Calculated properties

Within UppASD on a fit to orders in HSE06, monoclinic CuNiO₂ [C2/m] is found to have a Néel point adopted for the spin-dynamics calculation of 518 K, a highest magnon frequency at room temperature of 48.9 THz and a highest-energy magnon linewidth at room temperature of 4.3 THz.

SrLaFeMoO6 [P21] was studied in UppASD on a fit to orders in HSE06, where its Néel point adopted for the spin-dynamics calculation equals 578 K, its highest magnon frequency at room temperature equals 20.3 THz and its highest-energy magnon linewidth at room temperature equals 2.6 THz.